Relaxed structures from a DFT study of these cases:
- tricarbonyl(trimethylenemethane)ruthenium adsorbed on a full inhibitor layer of butyl(dimethylamino)dimethylsilane (bound by SiMe2(nBu)(NMe2) → SiC8H20N* + ½ H2; 1.3 per nm²) on bare Cu(111)
- the reaction Ru(tmm)(CO)3 → Ru(tmm)(CO)2* + CO* (Ru(tmm)(CO)3 = tricarbonyl(trimethylenemethane)ruthenium) at a full inhibitor layer of butyl(dimethylamino)dimethylsilane (bound by SiMe2(nBu)(NMe2) → SiC8H20N* + ½ H2; 1.3 per nm²) on bare Cu(111)
- tricarbonyl(trimethylenemethane)ruthenium adsorbed on a full inhibitor layer of butyl(dimethylamino)dimethylsilane (bound by SiMe2(nBu)(NMe2) → SiC8H20N* + ½ H2; 1.3 per nm²), less one molecule per cell, on bare Cu(111)
- the reaction Ru(tmm)(CO)3 → Ru(tmm)(CO)2* + CO* (Ru(tmm)(CO)3 = tricarbonyl(trimethylenemethane)ruthenium) at a full inhibitor layer of butyl(dimethylamino)dimethylsilane (bound by SiMe2(nBu)(NMe2) → SiC8H20N* + ½ H2; 1.3 per nm²), less one molecule per cell, on bare Cu(111)

They can include metastable forms and reference structures, such as a clean host or a free molecule. Learned potentials proposed many of the starting structures, and made any amorphous part.

A slab (C23Cu108H46N2O3RuSi2), relaxed in r2SCAN+rVV10 with the first 54 atoms held:
185
Lattice="13.0813 0 0 -6.5407 11.3288 0 0 0 27.5" pbc="T T F"
Cu 2.907 0 6
Cu 7.267 0 6
Cu 11.628 0 6
Cu 0.727 1.259 6
Cu 5.087 1.259 6
Cu 9.448 1.259 6
Cu -1.454 2.518 6
Cu 2.907 2.518 6
Cu 7.267 2.518 6
Cu 0.727 3.776 6
Cu 5.087 3.776 6
Cu 9.448 3.776 6
Cu -1.454 5.035 6
Cu 2.907 5.035 6
Cu 7.267 5.035 6
Cu -3.634 6.294 6
Cu 0.727 6.294 6
Cu 5.087 6.294 6
Cu -1.454 7.553 6
Cu 2.907 7.553 6
Cu 7.267 7.553 6
Cu -3.634 8.811 6
Cu 0.727 8.811 6
Cu 5.087 8.811 6
Cu -5.814 10.07 6
Cu -1.453 10.07 6
Cu 2.907 10.07 6
Cu 1.454 0 8.055
Cu 5.814 0 8.055
Cu 10.174 0 8.055
Cu -0.727 1.259 8.055
Cu 3.634 1.259 8.055
Cu 7.994 1.259 8.055
Cu 1.454 2.518 8.055
Cu 5.814 2.518 8.055
Cu 10.174 2.518 8.055
Cu -0.727 3.776 8.055
Cu 3.634 3.776 8.055
Cu 7.994 3.776 8.055
Cu -2.907 5.035 8.055
Cu 1.454 5.035 8.055
Cu 5.814 5.035 8.055
Cu -0.727 6.294 8.055
Cu 3.634 6.294 8.055
Cu 7.994 6.294 8.055
Cu -2.907 7.553 8.055
Cu 1.454 7.553 8.055
Cu 5.814 7.553 8.055
Cu -5.087 8.811 8.055
Cu -0.727 8.811 8.055
Cu 3.634 8.811 8.055
Cu -2.907 10.07 8.055
Cu 1.454 10.07 8.055
Cu 5.814 10.07 8.055
Cu 2.178 1.241 10.099
Cu 10.894 1.246 10.08
Cu -0.007 2.507 10.079
Cu 4.366 2.479 10.116
Cu 8.716 2.504 10.075
Cu -2.168 3.794 10.127
Cu 2.176 3.768 10.08
Cu 6.534 3.759 10.073
Cu -0.017 5.03 10.101
Cu 4.352 5.023 10.084
Cu 8.722 5.038 10.128
Cu -2.211 6.277 10.138
Cu 2.154 6.283 10.116
Cu 6.524 6.279 10.087
Cu -0.01 7.536 10.083
Cu 4.357 7.541 10.091
Cu 8.717 7.51 10.12
Cu -2.174 8.795 10.116
Cu 2.183 8.799 10.075
Cu 6.535 8.801 10.085
Cu -4.363 10.066 10.094
Cu -0.008 10.08 10.136
Cu 4.36 10.058 10.087
Cu -2.194 11.317 10.082
Cu 2.144 11.316 10.134
Cu 6.531 11.318 10.088
Cu 6.522 1.221 10.161
Cu 0.71 1.235 12.121
Cu 9.473 1.258 12.102
Cu 2.879 2.524 12.11
Cu 7.262 2.523 12.096
Cu 11.632 2.503 12.108
Cu 0.73 3.732 12.099
Cu 5.069 3.75 12.104
Cu 9.44 3.744 12.1
Cu 2.901 5.017 12.122
Cu 7.215 5.01 12.102
Cu 5.065 6.273 12.136
Cu 2.909 7.534 12.13
Cu 7.211 7.539 12.111
Cu -1.452 7.551 12.134
Cu -3.683 8.777 12.077
Cu 0.76 8.807 12.068
Cu 5.077 8.793 12.142
Cu 2.937 10.04 12.106
Cu -1.479 10.054 12.132
Cu 7.245 10.052 12.124
Cu 5.083 11.315 12.128
Cu 5.045 1.203 12.233
Cu -1.441 5.05 12.236
Cu 0.738 6.267 12.165
Cu -3.667 11.319 12.154
Cu 9.375 6.256 12.343
Cu 7.322 0.004 12.358
C -0.879 6.283 13.891
C -2.042 11.31 13.896
H -1.013 7.382 14.046
H -1.929 10.21 14.052
H 3.486 0.181 14.286
H 0.136 6.104 14.289
H 6.2 2.98 14.508
H 10.546 3.269 14.505
N 7.348 0.044 14.594
H 3.708 2.681 14.618
N 9.355 6.206 14.607
H 8.144 7.938 14.611
H 1.98 9.613 14.612
H 9.402 0.518 14.702
H 12.068 1.342 14.705
H 8.325 1.916 14.749
H -0.04 3.607 14.657
H 8.403 4.321 14.737
H 2.237 4.592 14.73
H 4.751 4.927 14.737
H 7.308 5.708 14.725
H -3.204 8.258 14.742
H 1.479 1.725 14.814
H 4.242 9.127 14.849
H 0.244 9.33 14.757
Si 5.73 0.624 15.131
C 8.448 0.89 15.095
C 8.269 5.34 15.1
Si -2.101 5.633 15.135
C -4.003 7.582 15.06
C 1.057 9.996 15.059
C 5.724 2.476 15.362
C -2.075 3.776 15.365
C 4.29 2.992 15.501
C -0.636 3.276 15.522
H 2.737 6.103 15.48
H 0.997 0.201 15.551
C 0.918 1.287 15.646
C -0.527 1.76 15.598
C 4.209 4.506 15.598
C 2.779 5.017 15.585
H 5.071 7.01 15.638
C 4.795 9.629 15.637
H 4.847 10.707 15.568
H 8.5 0.878 16.194
H 10.412 3.506 16.247
H 8.227 5.329 16.2
H -4.101 7.637 16.153
H 1.155 9.962 16.15
H 6.311 2.738 16.252
C 5.857 8.918 16.274
H 3.794 2.536 16.367
H -0.165 3.726 16.405
C 5.617 7.519 16.424
H 11.99 1.395 16.466
H 2.239 4.74 16.495
H 4.735 4.846 16.497
H 1.409 1.591 16.576
C -1.733 6.389 16.813
H -1.616 7.474 16.771
H -1.293 10.111 16.769
C -1.182 11.196 16.811
H 6.324 6.92 16.985
H 4.418 0.277 17.189
H -0.794 5.984 17.198
O 1.579 7.61 17.291
C 2.623 8.065 17.421
C 6.446 9.56 17.407
H 6.546 10.637 17.41
H 6.134 0.098 17.548
H -2.514 6.161 17.545
Ru 4.34 8.856 17.704
H 7.172 9.011 17.997
C 3.657 10.506 18.377
O 9.81 0.193 18.738
C 4.662 7.976 19.371
O 4.905 7.44 20.353

A slab (C23Cu108H46N2O3RuSi2), relaxed in r2SCAN+rVV10 with the first 54 atoms held:
185
Lattice="13.0813 0 0 -6.5407 11.3288 0 0 0 27.5" pbc="T T F"
Cu 2.907 0 6
Cu 7.267 0 6
Cu 11.628 0 6
Cu 0.727 1.259 6
Cu 5.087 1.259 6
Cu 9.448 1.259 6
Cu -1.454 2.518 6
Cu 2.907 2.518 6
Cu 7.267 2.518 6
Cu 0.727 3.776 6
Cu 5.087 3.776 6
Cu 9.448 3.776 6
Cu -1.454 5.035 6
Cu 2.907 5.035 6
Cu 7.267 5.035 6
Cu -3.634 6.294 6
Cu 0.727 6.294 6
Cu 5.087 6.294 6
Cu -1.454 7.553 6
Cu 2.907 7.553 6
Cu 7.267 7.553 6
Cu -3.634 8.811 6
Cu 0.727 8.811 6
Cu 5.087 8.811 6
Cu -5.814 10.07 6
Cu -1.453 10.07 6
Cu 2.907 10.07 6
Cu 1.454 0 8.055
Cu 5.814 0 8.055
Cu 10.174 0 8.055
Cu -0.727 1.259 8.055
Cu 3.634 1.259 8.055
Cu 7.994 1.259 8.055
Cu 1.454 2.518 8.055
Cu 5.814 2.518 8.055
Cu 10.174 2.518 8.055
Cu -0.727 3.776 8.055
Cu 3.634 3.776 8.055
Cu 7.994 3.776 8.055
Cu -2.907 5.035 8.055
Cu 1.454 5.035 8.055
Cu 5.814 5.035 8.055
Cu -0.727 6.294 8.055
Cu 3.634 6.294 8.055
Cu 7.994 6.294 8.055
Cu -2.907 7.553 8.055
Cu 1.454 7.553 8.055
Cu 5.814 7.553 8.055
Cu -5.087 8.811 8.055
Cu -0.727 8.811 8.055
Cu 3.634 8.811 8.055
Cu -2.907 10.07 8.055
Cu 1.454 10.07 8.055
Cu 5.814 10.07 8.055
Cu 2.179 1.242 10.099
Cu 10.895 1.247 10.079
Cu -0.007 2.508 10.079
Cu 4.366 2.479 10.116
Cu 8.716 2.505 10.074
Cu -2.169 3.795 10.126
Cu 2.176 3.769 10.08
Cu 6.534 3.76 10.073
Cu -0.017 5.031 10.101
Cu 4.352 5.024 10.085
Cu 8.722 5.039 10.129
Cu -2.212 6.279 10.138
Cu 2.155 6.283 10.115
Cu 6.524 6.279 10.087
Cu -0.01 7.537 10.082
Cu 4.357 7.542 10.091
Cu 8.717 7.511 10.12
Cu -2.173 8.796 10.117
Cu 2.183 8.799 10.075
Cu 6.535 8.802 10.085
Cu -4.364 10.066 10.093
Cu -0.008 10.081 10.136
Cu 4.36 10.059 10.087
Cu -2.194 11.317 10.082
Cu 2.145 11.317 10.133
Cu 6.532 11.319 10.088
Cu 6.523 1.221 10.16
Cu 0.711 1.236 12.119
Cu 9.474 1.259 12.1
Cu 2.88 2.525 12.11
Cu 7.262 2.524 12.094
Cu 11.632 2.505 12.106
Cu 0.731 3.735 12.1
Cu 9.439 3.746 12.1
Cu 5.069 3.751 12.103
Cu 2.902 5.018 12.125
Cu 7.215 5.011 12.102
Cu 5.064 6.273 12.137
Cu 2.909 7.534 12.13
Cu 7.21 7.541 12.11
Cu -1.452 7.552 12.134
Cu -3.684 8.779 12.077
Cu 0.76 8.807 12.068
Cu 5.078 8.794 12.143
Cu 2.938 10.041 12.106
Cu -1.479 10.055 12.133
Cu 7.244 10.054 12.125
Cu 5.083 11.316 12.126
Cu 5.046 1.202 12.231
Cu -1.442 5.053 12.236
Cu 0.74 6.268 12.164
Cu -3.667 11.319 12.152
Cu 9.373 6.259 12.344
Cu 7.324 0.004 12.356
C -0.89 6.288 13.89
C -2.032 11.309 13.896
H -1.027 7.388 14.043
H -1.922 10.209 14.054
H 3.497 0.185 14.287
H 0.125 6.113 14.287
H 6.212 2.984 14.498
H 10.533 3.278 14.501
N 7.363 0.045 14.586
H 3.726 2.709 14.598
N 9.347 6.217 14.612
H 8.143 7.954 14.614
H 2.009 9.625 14.614
H 9.417 0.517 14.711
H 12.072 1.356 14.672
H 8.342 1.918 14.723
H -0.05 3.628 14.653
H 8.383 4.338 14.745
H 7.297 5.733 14.732
H -3.204 8.269 14.742
H 0.273 9.327 14.746
H 1.481 1.771 14.786
H 2.253 4.649 14.77
H 4.762 4.954 14.781
H 4.348 8.975 14.909
Si 5.745 0.626 15.125
C 8.46 0.897 15.086
C 8.256 5.359 15.107
Si -2.11 5.639 15.137
C -4.005 7.596 15.062
C 1.08 9.999 15.054
C 5.736 2.479 15.352
C -2.086 3.782 15.363
H 1.018 0.227 15.492
C 4.302 2.996 15.492
C -0.645 3.283 15.514
H 4.962 10.615 15.469
C 0.925 1.309 15.61
C -0.526 1.767 15.57
C 4.225 4.507 15.631
C 2.795 5.022 15.647
H 2.756 6.112 15.608
C 4.897 9.549 15.649
H 5.138 6.94 15.937
H 1.171 9.966 16.146
H 8.498 0.903 16.185
H 6.323 2.741 16.242
H 10.404 3.506 16.246
H 8.215 5.35 16.207
H -4.101 7.653 16.155
H 3.799 2.521 16.343
H 11.995 1.384 16.433
H -0.176 3.724 16.402
C 5.937 8.897 16.379
H 1.412 1.602 16.545
H 2.257 4.692 16.54
H 4.758 4.815 16.538
C 5.678 7.523 16.672
C -1.729 6.396 16.812
H -1.623 7.482 16.769
H -1.27 10.118 16.771
C -1.158 11.203 16.809
H 4.444 0.285 17.191
H -0.782 5.998 17.184
H 6.369 6.98 17.305
H 6.628 10.717 17.344
O 1.656 7.686 17.431
H 6.162 0.107 17.541
C 2.688 8.172 17.54
C 6.514 9.646 17.451
H -2.498 6.161 17.554
Ru 4.397 8.997 17.781
H 7.223 9.154 18.106
C 3.722 10.71 18.288
O 9.879 0.428 18.553
C 4.688 8.301 19.538
O 4.9 7.882 20.581

A slab (C23Cu108H46N2O3RuSi2), relaxed in r2SCAN+rVV10 with the first 54 atoms held:
185
Lattice="13.0813 0 0 -6.5407 11.3288 0 0 0 27.5" pbc="T T F"
Cu 2.907 0 6
Cu 7.267 0 6
Cu 11.628 0 6
Cu 0.727 1.259 6
Cu 5.087 1.259 6
Cu 9.448 1.259 6
Cu -1.454 2.518 6
Cu 2.907 2.518 6
Cu 7.267 2.518 6
Cu 0.727 3.776 6
Cu 5.087 3.776 6
Cu 9.448 3.776 6
Cu -1.454 5.035 6
Cu 2.907 5.035 6
Cu 7.267 5.035 6
Cu -3.634 6.294 6
Cu 0.727 6.294 6
Cu 5.087 6.294 6
Cu -1.454 7.553 6
Cu 2.907 7.553 6
Cu 7.267 7.553 6
Cu -3.634 8.811 6
Cu 0.727 8.811 6
Cu 5.087 8.811 6
Cu -5.814 10.07 6
Cu -1.453 10.07 6
Cu 2.907 10.07 6
Cu 1.454 0 8.055
Cu 5.814 0 8.055
Cu 10.174 0 8.055
Cu -0.727 1.259 8.055
Cu 3.634 1.259 8.055
Cu 7.994 1.259 8.055
Cu 1.454 2.518 8.055
Cu 5.814 2.518 8.055
Cu 10.174 2.518 8.055
Cu -0.727 3.776 8.055
Cu 3.634 3.776 8.055
Cu 7.994 3.776 8.055
Cu -2.907 5.035 8.055
Cu 1.454 5.035 8.055
Cu 5.814 5.035 8.055
Cu -0.727 6.294 8.055
Cu 3.634 6.294 8.055
Cu 7.994 6.294 8.055
Cu -2.907 7.553 8.055
Cu 1.454 7.553 8.055
Cu 5.814 7.553 8.055
Cu -5.087 8.811 8.055
Cu -0.727 8.811 8.055
Cu 3.634 8.811 8.055
Cu -2.907 10.07 8.055
Cu 1.454 10.07 8.055
Cu 5.814 10.07 8.055
Cu 2.19 1.241 10.086
Cu 6.52 1.228 10.147
Cu 10.899 1.226 10.097
Cu -0.009 2.528 10.079
Cu 4.358 2.491 10.099
Cu 8.714 2.496 10.071
Cu -2.182 3.782 10.091
Cu 2.163 3.783 10.099
Cu 6.538 3.764 10.074
Cu -0.006 5.031 10.079
Cu 4.365 5.05 10.114
Cu 8.727 5.036 10.119
Cu -2.195 6.262 10.127
Cu 6.512 6.279 10.108
Cu 0.002 7.537 10.072
Cu 8.717 7.504 10.107
Cu -2.187 8.81 10.065
Cu 2.195 8.785 10.106
Cu 6.528 8.797 10.097
Cu 4.365 10.049 10.106
Cu -4.383 10.072 10.107
Cu -0.009 10.08 10.129
Cu -2.187 11.319 10.067
Cu 2.141 11.307 10.129
Cu 6.532 11.321 10.078
Cu 2.183 6.309 10.15
Cu 4.356 7.546 10.174
Cu 0.75 1.304 12.044
Cu -1.453 7.57 12.041
Cu -3.679 8.757 12.044
Cu 2.901 0.007 12.137
Cu 9.453 1.235 12.106
Cu 2.884 2.546 12.116
Cu 7.262 2.507 12.097
Cu 11.615 2.479 12.074
Cu 5.083 3.736 12.092
Cu 9.436 3.72 12.089
Cu 2.922 5.019 12.117
Cu 7.279 4.992 12.095
Cu 0.702 6.282 12.136
Cu 7.28 7.509 12.109
Cu 0.71 8.802 12.079
Cu -1.492 10.058 12.112
Cu 2.892 10.061 12.108
Cu 7.249 10.057 12.147
Cu 5.027 1.221 12.193
Cu 0.717 3.775 12.174
Cu -1.425 4.987 12.177
Cu 5.092 8.801 12.217
Cu 5.096 11.309 12.166
Cu 7.25 0.016 12.33
Cu -3.589 6.231 12.317
Cu 5.12 6.273 12.297
Cu 2.895 7.556 12.355
C -0.375 5.043 13.931
C 6.196 10.605 13.911
C -2.333 11.028 13.861
H -2.193 9.941 14.031
H 12.309 0.277 14.078
H -5.803 10.73 14.096
H 0.228 4.172 14.244
H 0.242 5.912 14.197
H -3.371 11.197 14.21
C 5.354 5.947 14.361
C 2.605 7.397 14.425
H -3.538 8.251 14.431
H 5.146 2.798 14.498
H 9.968 3.154 14.461
H 1.83 9.897 14.512
N 7 0.162 14.629
N -3.122 6.187 14.563
H -1.818 7.851 14.589
H 8.935 0.986 14.708
Ru 4.525 7.689 14.653
H 0.165 9.4 14.741
H 7.632 2.166 14.828
H 8.368 4.825 14.838
O 5.893 5.018 14.821
H 7.902 6.515 14.786
C -2.825 7.58 14.926
C 5.656 9.694 14.926
H 3.689 10.516 14.877
O 1.577 7.287 14.978
H 7.386 8.448 14.969
C 0.904 10.15 15.03
Si 5.305 0.442 15.148
C 7.944 1.166 15.135
H 2.807 2.064 15.116
H -0.674 2.346 15.061
H 3.178 4.445 15.075
Si -1.801 5.085 15.129
C 8.661 5.825 15.149
H 11.05 1.298 15.374
C 4.951 2.242 15.424
C 10.523 3.389 15.384
C 4.321 9.811 15.405
C 6.432 8.629 15.454
C 11.504 2.247 15.68
C 3.503 2.478 15.861
H -2.892 7.746 16.01
C 3.185 3.954 16.057
H 1.078 10.075 16.114
H 8.029 1.135 16.233
H 5.631 2.663 16.173
H 9.77 3.439 16.18
H 1.045 3.706 16.217
H 8.673 5.875 16.25
C 4.241 7.217 16.445
H 6.42 8.427 16.519
H 4.119 9.728 16.467
H 3.996 4.416 16.628
H -0.72 6.744 16.662
H -1.362 9.789 16.688
H 0.772 1.243 16.786
H 3.305 1.945 16.799
C 1.863 4.188 16.76
H 1.633 5.252 16.831
C -1.262 5.803 16.782
C -1.507 10.868 16.775
H 12.577 0.056 17.046
C -1.177 2.117 17.146
H -2.532 11.032 17.116
H -0.597 5.117 17.304
C -0.131 1.032 17.365
H -2.123 5.983 17.434
H -0.795 3.071 17.519
O 4.042 6.943 17.542
H -0.839 11.232 17.562
H 11.008 1.899 17.737
H 1.874 3.772 17.772
H 0.156 0.956 18.416

A slab (C23Cu108H46N2O3RuSi2), relaxed in r2SCAN+rVV10 with the first 54 atoms held:
185
Lattice="13.0813 0 0 -6.5407 11.3288 0 0 0 27.5" pbc="T T F"
Cu 2.907 0 6
Cu 7.267 0 6
Cu 11.628 0 6
Cu 0.727 1.259 6
Cu 5.087 1.259 6
Cu 9.448 1.259 6
Cu -1.454 2.518 6
Cu 2.907 2.518 6
Cu 7.267 2.518 6
Cu 0.727 3.776 6
Cu 5.087 3.776 6
Cu 9.448 3.776 6
Cu -1.454 5.035 6
Cu 2.907 5.035 6
Cu 7.267 5.035 6
Cu -3.634 6.294 6
Cu 0.727 6.294 6
Cu 5.087 6.294 6
Cu -1.454 7.553 6
Cu 2.907 7.553 6
Cu 7.267 7.553 6
Cu -3.634 8.811 6
Cu 0.727 8.811 6
Cu 5.087 8.811 6
Cu -5.814 10.07 6
Cu -1.453 10.07 6
Cu 2.907 10.07 6
Cu 1.454 0 8.055
Cu 5.814 0 8.055
Cu 10.174 0 8.055
Cu -0.727 1.259 8.055
Cu 3.634 1.259 8.055
Cu 7.994 1.259 8.055
Cu 1.454 2.518 8.055
Cu 5.814 2.518 8.055
Cu 10.174 2.518 8.055
Cu -0.727 3.776 8.055
Cu 3.634 3.776 8.055
Cu 7.994 3.776 8.055
Cu -2.907 5.035 8.055
Cu 1.454 5.035 8.055
Cu 5.814 5.035 8.055
Cu -0.727 6.294 8.055
Cu 3.634 6.294 8.055
Cu 7.994 6.294 8.055
Cu -2.907 7.553 8.055
Cu 1.454 7.553 8.055
Cu 5.814 7.553 8.055
Cu -5.087 8.811 8.055
Cu -0.727 8.811 8.055
Cu 3.634 8.811 8.055
Cu -2.907 10.07 8.055
Cu 1.454 10.07 8.055
Cu 5.814 10.07 8.055
Cu 4.346 10.077 10.042
Cu 2.174 1.236 10.093
Cu 6.513 1.227 10.15
Cu 10.893 1.252 10.072
Cu -0.001 2.509 10.097
Cu 4.358 2.486 10.103
Cu 8.71 2.507 10.069
Cu -2.171 3.781 10.105
Cu 2.162 3.774 10.104
Cu 6.536 3.77 10.076
Cu 0.001 5.031 10.097
Cu 4.372 5.036 10.11
Cu 8.725 5.037 10.118
Cu -2.184 6.252 10.129
Cu 2.187 6.293 10.122
Cu 6.513 6.293 10.117
Cu 0.008 7.538 10.066
Cu 4.33 7.52 10.112
Cu 8.715 7.502 10.134
Cu -2.19 8.811 10.068
Cu 2.195 8.787 10.094
Cu 6.559 8.811 10.111
Cu -4.39 10.062 10.127
Cu 0.001 10.065 10.148
Cu -2.194 11.316 10.073
Cu 2.136 11.316 10.134
Cu 6.539 11.287 10.111
Cu -1.447 7.566 12.028
Cu 5.032 8.86 11.989
Cu 11.595 0.019 12.081
Cu 0.714 1.225 12.104
Cu 9.45 1.268 12.096
Cu 2.874 2.521 12.106
Cu 7.258 2.522 12.087
Cu 11.612 2.475 12.096
Cu 5.085 3.728 12.098
Cu 9.446 3.745 12.096
Cu 2.943 5.003 12.118
Cu 7.275 5.008 12.1
Cu 0.747 6.267 12.137
Cu -3.671 8.758 12.062
Cu 0.733 8.809 12.136
Cu -1.476 10.052 12.112
Cu 2.906 10.082 12.114
Cu -3.659 11.313 12.131
Cu 5.023 1.206 12.218
Cu 0.721 3.747 12.187
Cu -1.389 4.995 12.226
Cu 7.244 7.538 12.179
Cu -3.573 6.237 12.301
Cu 5.088 6.275 12.266
Cu 7.277 0.025 12.354
Cu 2.952 7.555 12.402
Cu 7.224 10.03 12.392
C 1.366 7.584 13.568
C -2.175 11.201 13.828
C -0.327 4.76 13.993
H -1.998 10.115 14.007
H 3.333 0.023 14.191
H -0.015 3.728 14.23
H 0.507 5.387 14.308
Ru 5.175 8.006 14.311
H 4.659 11.001 14.324
C 5.716 6.21 14.449
H -3.328 8.295 14.381
C -5.737 10.463 14.393
H 0.753 0.222 14.487
H 5.309 2.982 14.495
H -1.606 7.861 14.51
N 7.154 0.344 14.647
H 9.049 1.236 14.614
H 7.707 2.389 14.633
H 9.975 3.201 14.621
N -2.961 6.23 14.571
O 1.066 7.482 14.705
H -4.758 10.106 14.714
H 2.092 10.163 14.703
H 8.095 6.691 14.766
H 8.453 4.974 14.88
O 6.043 5.21 14.949
C -2.612 7.624 14.876
C 8.056 1.432 15.031
H 3.308 4.635 15.05
H 0.452 9.604 15.014
C 4.909 10.193 15.009
Si 5.448 0.615 15.138
H 2.954 2.248 15.054
C 6.27 9.823 15.148
H -0.844 2.166 15.247
Si -1.709 5.075 15.199
C 8.804 5.964 15.159
C 1.147 10.418 15.195
C 5.09 2.416 15.41
C 10.506 3.451 15.552
C 3.871 7.709 15.57
H 10.827 1.338 15.833
C 3.634 2.655 15.819
C 11.396 2.266 15.947
C 6.495 8.653 15.94
H 4.252 10.119 15.868
C 3.3 4.127 16.025
H -2.647 7.831 15.955
H 7.507 8.268 15.989
H 8.158 1.515 16.125
H 1.169 3.803 16.148
H 5.755 2.829 16.178
H 9.731 3.595 16.314
H 8.809 6.05 16.258
H 1.324 10.492 16.277
O 3.156 7.543 16.459
H 4.088 4.601 16.619
H -0.545 6.787 16.608
H 3.413 2.111 16.745
C 1.958 4.319 16.702
H -1.232 9.959 16.674
H 1.692 5.374 16.765
C -1.12 5.878 16.792
C -1.41 11.034 16.751
H 5.937 8.544 16.865
H 0.624 1.12 17.018
H -2.455 11.172 17.042
C -1.153 2.307 17.376
H -0.483 5.206 17.363
H -1.975 6.131 17.426
H -0.605 3.235 17.549
H 5.751 0.088 17.567
H 12.318 0.177 17.554
C -0.242 1.127 17.687
H 1.968 3.906 17.716
H 11.08 2.321 18.07
H 0.129 1.167 18.713

A slab (C23Cu108H46N2O3RuSi2), relaxed in r2SCAN+rVV10 with the first 54 atoms held:
185
Lattice="13.0813 0 0 -6.5407 11.3288 0 0 0 27.5" pbc="T T F"
Cu 2.907 0 6
Cu 7.267 0 6
Cu 11.628 0 6
Cu 0.727 1.259 6
Cu 5.087 1.259 6
Cu 9.448 1.259 6
Cu -1.454 2.518 6
Cu 2.907 2.518 6
Cu 7.267 2.518 6
Cu 0.727 3.776 6
Cu 5.087 3.776 6
Cu 9.448 3.776 6
Cu -1.454 5.035 6
Cu 2.907 5.035 6
Cu 7.267 5.035 6
Cu -3.634 6.294 6
Cu 0.727 6.294 6
Cu 5.087 6.294 6
Cu -1.454 7.553 6
Cu 2.907 7.553 6
Cu 7.267 7.553 6
Cu -3.634 8.811 6
Cu 0.727 8.811 6
Cu 5.087 8.811 6
Cu -5.814 10.07 6
Cu -1.453 10.07 6
Cu 2.907 10.07 6
Cu 1.454 0 8.055
Cu 5.814 0 8.055
Cu 10.174 0 8.055
Cu -0.727 1.259 8.055
Cu 3.634 1.259 8.055
Cu 7.994 1.259 8.055
Cu 1.454 2.518 8.055
Cu 5.814 2.518 8.055
Cu 10.174 2.518 8.055
Cu -0.727 3.776 8.055
Cu 3.634 3.776 8.055
Cu 7.994 3.776 8.055
Cu -2.907 5.035 8.055
Cu 1.454 5.035 8.055
Cu 5.814 5.035 8.055
Cu -0.727 6.294 8.055
Cu 3.634 6.294 8.055
Cu 7.994 6.294 8.055
Cu -2.907 7.553 8.055
Cu 1.454 7.553 8.055
Cu 5.814 7.553 8.055
Cu -5.087 8.811 8.055
Cu -0.727 8.811 8.055
Cu 3.634 8.811 8.055
Cu -2.907 10.07 8.055
Cu 1.454 10.07 8.055
Cu 5.814 10.07 8.055
Cu 2.175 1.243 10.103
Cu 6.513 1.231 10.143
Cu 10.891 1.251 10.079
Cu -0.003 2.517 10.097
Cu 4.359 2.485 10.114
Cu 8.71 2.498 10.081
Cu -2.179 3.773 10.105
Cu 2.164 3.775 10.099
Cu 6.54 3.76 10.082
Cu -0.006 5.028 10.074
Cu 4.367 5.041 10.108
Cu 8.731 5.036 10.124
Cu -2.193 6.265 10.12
Cu 2.175 6.303 10.138
Cu 6.522 6.281 10.117
Cu 0.013 7.542 10.09
Cu 4.355 7.531 10.128
Cu 8.713 7.505 10.131
Cu -2.187 8.814 10.076
Cu 2.194 8.794 10.126
Cu 6.534 8.795 10.075
Cu -4.363 10.069 10.088
Cu -0.012 10.064 10.082
Cu 4.334 10.056 10.111
Cu -2.191 11.327 10.093
Cu 2.18 11.297 10.094
Cu 6.523 11.311 10.078
Cu -1.457 7.584 12.043
Cu 7.298 0.004 12.145
Cu 11.617 0.002 12.111
Cu 0.702 1.24 12.121
Cu 9.453 1.252 12.122
Cu 2.872 2.527 12.114
Cu 7.26 2.499 12.126
Cu 11.613 2.468 12.111
Cu 5.095 3.735 12.089
Cu 9.441 3.73 12.104
Cu 2.923 5.005 12.101
Cu 7.283 4.999 12.101
Cu 0.7 6.273 12.147
Cu 7.25 7.547 12.148
Cu -3.673 8.785 12.066
Cu 0.708 8.791 12.143
Cu 5.096 8.841 12.11
Cu -1.478 10.069 12.126
Cu 7.258 10.072 12.09
Cu -3.661 11.319 12.148
Cu 0.707 3.759 12.16
Cu -1.431 4.988 12.161
Cu 5.05 1.213 12.305
Cu -3.59 6.256 12.318
Cu 5.111 6.261 12.254
Cu 2.923 7.517 12.267
Cu 2.906 10.046 12.293
C 1.261 10.076 13.57
C 4.342 0.023 13.881
C -0.316 5.142 13.87
H -3.264 11.023 14.013
H 0.297 6.022 14.136
H -1.619 10.443 14.15
H 0.271 4.279 14.238
H 2.686 2.324 14.394
Ru 4.612 7.807 14.424
H -3.613 8.332 14.445
C 5.32 6.062 14.535
N -3.109 6.275 14.528
H 6.847 9.764 14.536
H 6.506 2.662 14.561
H 4.103 3.328 14.634
H -1.874 8.004 14.563
H 4.564 10.742 14.638
H 10.098 3.051 14.675
H 7.9 6.519 14.744
C 2.819 7.323 14.701
O 1.11 10.068 14.737
H 8.436 4.844 14.817
C -2.861 7.679 14.909
H -0.852 2.063 15.027
O 5.743 5.085 15.005
H 7.824 1.586 15.064
C 3.445 2.616 15.148
Si -1.747 5.206 15.073
C 8.686 5.861 15.116
O 1.821 7.09 15.243
C 6.493 8.95 15.162
C 4.268 9.91 15.268
C 6.957 2.162 15.425
Si 4.413 1.042 15.487
C 10.68 3.505 15.488
H 7.256 8.307 15.581
H 3.298 9.991 15.74
C -1.258 2.57 15.914
H 2.158 4.164 15.926
C 5.284 9.132 15.895
H -2.913 7.815 15.997
N 5.998 1.315 16.094
H 7.33 2.95 16.096
H 8.698 5.921 16.216
H -0.419 3.141 16.333
C 2.733 3.309 16.311
H 9.984 3.63 16.327
H -4.098 11.218 16.406
H 10.615 0.901 16.529
H -0.626 6.903 16.539
H -0.008 0.209 16.57
C 4.826 7.991 16.618
C 3.474 0.018 16.748
H 1.995 2.625 16.749
C -1.108 5.935 16.683
C 11.403 1.534 16.949
H -2.636 10.349 16.867
H 7.446 0.052 16.964
H 4.438 4.439 16.97
H 5.554 7.302 17.03
H -0.354 5.268 17.109
H 3.872 8.038 17.129
C 6.575 0.657 17.247
C 12.575 0.686 17.418
C 3.659 3.813 17.413
H -1.903 6.051 17.425
H 5.852 0 17.729
H 3.436 0.49 17.733
H 10.955 2.053 17.805
H 0.236 1.301 17.934
H 4.181 2.965 17.873
H 6.909 1.396 17.989
H 2.409 5.47 18.027
H 5.72 11.224 18.102
C 2.899 4.6 18.472
H 2.121 3.987 18.936
H 3.559 4.956 19.266
